First-principles data

At the RPBE level, Pb2ZnSTe2 (P3m1) shows an orientationally averaged effective hole mass (harmonic average) of 0.548 m0.
According to PBEsol, AlAs (-0.75% uniaxial strain along [111]) has an orientationally averaged effective hole mass (harmonic average) of 0.233 m0, a ΔE vs. the undeformed cell of 0.520 meV per atom and a tension-positive uniaxial stress of -0.935 GPa.
At the PBEsol level, Pb2TiSnO6 (Pmm2) (at 4 GPa) shows an orientationally averaged effective hole mass (harmonic average) of 0.534 m0.
According to mBJ, Ti2GeO6 (C222) has an orientationally averaged effective hole mass (harmonic average) of 3.175 m0.
According to LDA, Mg2SiO4 (P-3m1) has an orientationally averaged effective hole mass (harmonic average) of 3.261 m0.
According to PBEsol, HfSiC2 (P3m1) has an orientationally averaged effective hole mass (harmonic average) of 0.492 m0.
At the revPBE+D3(BJ) level, LuGa2AlSe6 (R3) (remark: doubtful: the gap is so narrow that the bands may be inverted) shows an orientationally averaged effective hole mass (harmonic average) of 0.930 m0.
At the PBE level, Li3SrAlTe4 (P-43m) shows an orientationally averaged effective hole mass (harmonic average) of 0.829 m0, a shear modulus (VRH average) of 9.51 GPa, a Young's modulus (Voigt–Reuss–Hill average) of 25.82 GPa, an elastic stiffness c11 of 46.08 GPa and an elastic stiffness c12 of 22.31 GPa.